[DFT (r2SCAN)] TiRuZn (I4mm): 3d-projected electron count per Ti site in the occupied bands = 2.9, occupied Ti 3d band center relative to the valence band maximum = -2.34 eV, 4d-projected electron count per Ru site in the occupied bands = 7.6, occupied Ru 4d band center relative to the valence band maximum = -2.71 eV, 3d-projected electron count per Zn site in the occupied bands = 9.9, occupied Zn 3d band center relative to the valence band maximum = -7.48 eV
[DFT (r2SCAN)] Ca2CuGa7 (#99): 3d-projected electron count per Cu site in the occupied bands = 9.7, centre of gravity of the occupied Cu 3d states with respect to the Fermi energy = -3.48 eV, 4s-projected electron count per Ga site in the occupied bands = 1.1, centre of gravity of the occupied Ga 4s states with respect to the Fermi energy = -6.58 eV, 4p-projected electron count per Ga site in the occupied bands = 2.4, centre of gravity of the occupied Ga 4p states with respect to the Fermi energy = -3.51 eV
[DFT (r2SCAN)] Ti2VB2 (#71): 3d-projected electron count per Ti site in the occupied bands = 2.8, centre of gravity of the occupied Ti 3d states with respect to the Fermi energy = -1.77 eV, 3d-projected electron count per V site in the occupied bands = 3.9, centre of gravity of the occupied V 3d states with respect to the Fermi energy = -1.77 eV, 2p-projected electron count per B site in the occupied bands = 2.7, centre of gravity of the occupied B 2p states with respect to the Fermi energy = -3.16 eV
[DFT (r2SCAN)] ScZr5C6 (#12): 3d-projected electron count per Sc site in the occupied bands = 1.8, 4d-projected electron count per Zr site in the occupied bands = 2.7, 2p-projected electron count per C site in the occupied bands = 3.3, centre of gravity of the occupied C 2p states with respect to the Fermi energy = -2.05 eV
[DFT (r2SCAN)] YZr (#59): 4d-projected electron count per Y site in the occupied bands = 2.1, centre of gravity of the occupied Y 4d states with respect to the Fermi energy = -1.02 eV, 4d-projected electron count per Zr site in the occupied bands = 3.0, centre of gravity of the occupied Zr 4d states with respect to the Fermi energy = -1.21 eV
[DFT (r2SCAN)] LuHO (F-43m): 1s-projected electron count per H site in the occupied bands = 1.2, occupied H 1s band center relative to the valence band maximum = -2.44 eV
[DFT (r2SCAN)] SrPbAc2O6 (#146): 6s-projected electron count per Pb site in the occupied bands = 0.9, occupied Pb 6s band center relative to the valence band maximum = -6.32 eV, 6p-projected electron count per Pb site in the occupied bands = 0.9, occupied Pb 6p band center relative to the valence band maximum = -2.78 eV, 6d-projected electron count per Ac site in the occupied bands = 1.1, occupied Ac 6d band center relative to the valence band maximum = -1.76 eV
[DFT (r2SCAN)] RbAg3Ca4F12 (#204): 4p-projected electron count per Rb site in the occupied bands = 6.0, occupied Rb 4p band center relative to the valence band maximum = -9.15 eV, 4d-projected electron count per Ag site in the occupied bands = 9.9, occupied Ag 4d band center relative to the valence band maximum = -1.11 eV, 2p-projected electron count per F site in the occupied bands = 5.8, occupied F 2p band center relative to the valence band maximum = -3.49 eV
[r2SCAN+rVV10] C5H7CdCl2N3O3 (#2): 2p-projected electron count per N site in the occupied bands = 3.4, occupied N 2p band center relative to the valence band maximum = -5.36 eV, 1s-projected electron count per H site in the occupied bands = 0.5, occupied H 1s band center relative to the valence band maximum = -7.04 eV, 3p-projected electron count per Cl site in the occupied bands = 5.7, occupied Cl 3p band center relative to the valence band maximum = -1.56 eV
[DFT (r2SCAN)] Hf3CSe3 (#11): 5d-projected electron count per Hf site in the occupied bands = 2.9, 2p-projected electron count per C site in the occupied bands = 3.4, centre of gravity of the occupied C 2p states with respect to the Fermi energy = -3.93 eV, 4p-projected electron count per Se site in the occupied bands = 4.5, centre of gravity of the occupied Se 4p states with respect to the Fermi energy = -3.66 eV
[r2SCAN+rVV10] YGeBi (Cmcm): 6s-projected electron count per Bi site in the occupied bands = 1.7, centre of gravity of the occupied Bi 6s states with respect to the Fermi energy = -11.19 eV, 6p-projected electron count per Bi site in the occupied bands = 3.3, centre of gravity of the occupied Bi 6p states with respect to the Fermi energy = -3.16 eV
[DFT (r2SCAN)] CuInHfSe3 (Cmcm): 3d-projected electron count per Cu site in the occupied bands = 9.7, occupied Cu 3d band center relative to the valence band maximum = -2.53 eV, 5s-projected electron count per In site in the occupied bands = 1.9, occupied In 5s band center relative to the valence band maximum = -3.48 eV, 5p-projected electron count per In site in the occupied bands = 1.0, 5d-projected electron count per Hf site in the occupied bands = 2.8
[DFT (r2SCAN)] Zr2Ir2Ga (C2/c): 4p-projected electron count per Ga site in the occupied bands = 2.4, centre of gravity of the occupied Ga 4p states with respect to the Fermi energy = -3.35 eV
[r2SCAN+rVV10] potassium hexabromoselenate (#225): 3p-projected electron count per K site in the occupied bands = 6.0, occupied K 3p band center relative to the valence band maximum = -12.39 eV, 4p-projected electron count per Se site in the occupied bands = 3.2, 4p-projected electron count per Br site in the occupied bands = 5.4, occupied Br 4p band center relative to the valence band maximum = -1.40 eV
[DFT (r2SCAN)] Rh6Ga2B (Fm-3m): 2p-projected electron count per B site in the occupied bands = 2.3, centre of gravity of the occupied B 2p states with respect to the Fermi energy = -5.20 eV
[DFT (r2SCAN)] BaIrAgIn2 (P4/mmm): 5s-projected electron count per In site in the occupied bands = 1.4, centre of gravity of the occupied In 5s states with respect to the Fermi energy = -5.70 eV, 5p-projected electron count per In site in the occupied bands = 2.3, centre of gravity of the occupied In 5p states with respect to the Fermi energy = -2.62 eV
[r2SCAN+rVV10] FeNb2VSe10 (#6): 3d-projected electron count per Fe site in the occupied bands = 6.4, centre of gravity of the occupied Fe 3d states with respect to the Fermi energy = -3.52 eV, 4d-projected electron count per Nb site in the occupied bands = 4.0, 3d-projected electron count per V site in the occupied bands = 3.8, centre of gravity of the occupied V 3d states with respect to the Fermi energy = -2.05 eV, 4p-projected electron count per Se site in the occupied bands = 4.3
[r2SCAN+rVV10] Cs3SbSe4 (#62): 5p-projected electron count per Cs site in the occupied bands = 6.0, occupied Cs 5p band center relative to the valence band maximum = -7.63 eV, 5s-projected electron count per Sb site in the occupied bands = 1.4, occupied Sb 5s band center relative to the valence band maximum = -9.85 eV, 5p-projected electron count per Sb site in the occupied bands = 2.6, 4p-projected electron count per Se site in the occupied bands = 4.9
[DFT (r2SCAN)] Y2Au3Al4Si2 (#65): 4d-projected electron count per Y site in the occupied bands = 2.2, centre of gravity of the occupied Y 4d states with respect to the Fermi energy = -2.50 eV, 5d-projected electron count per Au site in the occupied bands = 9.5, centre of gravity of the occupied Au 5d states with respect to the Fermi energy = -6.13 eV, 3p-projected electron count per Al site in the occupied bands = 2.3, centre of gravity of the occupied Al 3p states with respect to the Fermi energy = -3.81 eV
[DFT (r2SCAN)] CaMg4Ga (#51): 4s-projected electron count per Ga site in the occupied bands = 1.7, centre of gravity of the occupied Ga 4s states with respect to the Fermi energy = -6.43 eV, 4p-projected electron count per Ga site in the occupied bands = 4.0, centre of gravity of the occupied Ga 4p states with respect to the Fermi energy = -2.31 eV
[r2SCAN+rVV10] C10H10CuN2O6P2 (#2): 2p-projected electron count per C site in the occupied bands = 2.9, occupied C 2p band center relative to the valence band maximum = -5.16 eV, 3p-projected electron count per P site in the occupied bands = 1.3, occupied P 3p band center relative to the valence band maximum = -6.11 eV, 2p-projected electron count per O site in the occupied bands = 5.0, occupied O 2p band center relative to the valence band maximum = -3.56 eV
[DFT (r2SCAN)] MnPt9Ga2 (#123): 4p-projected electron count per Ga site in the occupied bands = 2.1, centre of gravity of the occupied Ga 4p states with respect to the Fermi energy = -5.01 eV
[r2SCAN+U] Mn2Nb3VO12 (#7): 2p-projected electron count per O site in the occupied bands = 4.9, occupied O 2p band center relative to the valence band maximum = -3.69 eV
[r2SCAN+rVV10] SrAg2Sb2 (#129): 4d-projected electron count per Ag site in the occupied bands = 9.8, centre of gravity of the occupied Ag 4d states with respect to the Fermi energy = -5.11 eV, 5s-projected electron count per Sb site in the occupied bands = 1.8, centre of gravity of the occupied Sb 5s states with respect to the Fermi energy = -9.46 eV, 5p-projected electron count per Sb site in the occupied bands = 4.1, centre of gravity of the occupied Sb 5p states with respect to the Fermi energy = -2.92 eV